Computed values

## a-GaZnO (Ga:Zn = 2:1), O atom (neighbours Ga at 1.88 Å (which has 4 O), Ga at 1.88 Å (4 O), Ga at 2.03 Å (5 O); 3.34 Å from the defect) at an O vacancy (charge 0; the missing O was bonded to 2 Ga and 2 Zn; nearest metals Zn at 2.1 Å, Ga at 2.2 Å, Ga at 2.2 Å, Zn at 2.3 Å and Ga at 3.5 Å), smeared by 1 eV, energy axis anchored to the peak position measured for ZnO
r2SCAN with half a core hole results
remark: not checked against measurements; a learned potential made the glass
peak cross-section of the O K-edge absorption (1st of 2 peaks): 1.18 Mb
peak cross-section of the O K-edge absorption (2nd of 2 peaks): 1.19 Mb

## a-GaZnO (Ga:Zn = 1:2), O atom (of a hydroxyl; neighbours Zn at 2.06 Å (which has 4 O), Zn at 2.21 Å (4 O), Zn at 2.30 Å (5 O); H at 0.973 Å; 0.97 Å from the defect) at interstitial H (charge +1; as a hydroxyl; nearest metals Zn at 2.5 Å, Zn at 2.5 Å, Zn at 2.7 Å, Zn at 2.9 Å and Zn at 3.2 Å), smeared by 1 eV, energy axis anchored to the peak position measured for ZnO
r2SCAN with half a core hole results
remark: not checked against measurements; a learned potential made the glass; includes a lasting rearrangement of the glass
peak cross-section of the O K-edge absorption (1st of 3 peaks): 1.16 Mb
peak cross-section of the O K-edge absorption (2nd of 3 peaks): 1.38 Mb
peak cross-section of the O K-edge absorption (3rd of 3 peaks): 0.90 Mb

## amorphous In-Ga-Zn oxide (In:Ga:Zn = 3:2:1), O atom (neighbours Ga at 1.93 Å (which has 4 O), Ga at 2.00 Å (5 O), In at 2.17 Å (5 O), In at 2.46 Å (5 O)), defect-free, quenched sample 8, 1 eV broadening, energy scale calibrated to ZnO's measured peak
LAK with a full core hole on r2SCAN geometries results
remark: not checked against measurements; a learned potential made the glass
peak cross-section of the O K-edge absorption (1st of 3 peaks): 1.48 Mb
peak cross-section of the O K-edge absorption (2nd of 3 peaks): 0.87 Mb
peak cross-section of the O K-edge absorption (3rd of 3 peaks): 0.39 Mb

## a-InGaO (In:Ga = 1:2), O atom (neighbours Ga at 1.80 Å (which has 4 O), Ga at 1.86 Å (5 O), In at 2.33 Å (6 O); 2.6 Å from the defect) at an O vacancy (charge 0; the missing O was bonded to 3 Ga; nearest metals Ga at 1.6 Å, Ga at 2.0 Å, Ga at 2.1 Å, In at 3.3 Å and Ga at 3.4 Å), smeared by 1 eV, energy axis anchored to the peak position measured for ZnO
LAK with a full core hole on r2SCAN geometries results
remark: not checked against measurements; a learned potential made the glass; includes a lasting rearrangement of the glass
peak cross-section of the O K-edge absorption (1st of 2 peaks): 0.87 Mb
peak cross-section of the O K-edge absorption (2nd of 2 peaks): 0.80 Mb

## amorphous Ga-Zn oxide (Ga:Zn = 1:1), O atom (neighbours Ga at 1.77 Å (which has 4 O), Ga at 1.78 Å (4 O)), defect-free, quenched sample 8, 1 eV broadening, energy scale calibrated to ZnO's measured peak
LAK with a full core hole on r2SCAN geometries results
remark: not checked against measurements; a learned potential made the glass
peak cross-section of the O K-edge absorption (1st of 4 peaks): 1.05 Mb
peak cross-section of the O K-edge absorption (2nd of 4 peaks): 0.41 Mb
peak cross-section of the O K-edge absorption (3rd of 4 peaks): 0.46 Mb
peak cross-section of the O K-edge absorption (4th of 4 peaks): 0.46 Mb

## a-GaZnO (Ga:Zn = 1:5), O atom (neighbours Zn at 1.95 Å (which has 4 O), Zn at 1.97 Å (4 O), Zn at 2.00 Å (4 O), Zn at 2.14 Å (4 O)), quenched sample no. 5, free of defects, convolved with a 1 eV broadening function, energies calibrated on the observed peak of ZnO
LAK with a full core hole on r2SCAN geometries results
remark: not checked against measurements; a learned potential made the glass
peak cross-section of the O K-edge absorption (1st of 4 peaks): 0.94 Mb
peak cross-section of the O K-edge absorption (2nd of 4 peaks): 0.83 Mb
peak cross-section of the O K-edge absorption (3rd of 4 peaks): 0.57 Mb
peak cross-section of the O K-edge absorption (4th of 4 peaks): 0.54 Mb

## amorphous In-Ga oxide (In:Ga = 1:5), O atom (neighbours Ga at 1.98 Å (which has 6 O), In at 2.11 Å (5 O), In at 2.12 Å (5 O)), defect-free, quenched sample 7, 1 eV broadening, energy scale calibrated to ZnO's measured peak
r2SCAN with half a core hole results
remark: not checked against measurements; a learned potential made the glass
peak cross-section of the O K-edge absorption (1st of 5 peaks): 0.73 Mb
peak cross-section of the O K-edge absorption (2nd of 5 peaks): 0.97 Mb
peak cross-section of the O K-edge absorption (3rd of 5 peaks): 0.97 Mb
peak cross-section of the O K-edge absorption (4th of 5 peaks): 0.90 Mb
peak cross-section of the O K-edge absorption (5th of 5 peaks): 0.45 Mb

## amorphous oxide with a metal composition of In:Ga:Zn = 2:1:1, O atom (neighbours Ga at 1.83 Å (which has 4 O), In at 2.13 Å (5 O), In at 2.16 Å (6 O)), quenched sample no. 5, free of defects, convolved with a 1 eV broadening function, energies calibrated on the observed peak of ZnO
LAK with a full core hole on r2SCAN geometries results
remark: not checked against measurements; a learned potential made the glass
peak cross-section of the O K-edge absorption (1st of 3 peaks): 0.92 Mb
peak cross-section of the O K-edge absorption (2nd of 3 peaks): 0.76 Mb
peak cross-section of the O K-edge absorption (3rd of 3 peaks): 0.62 Mb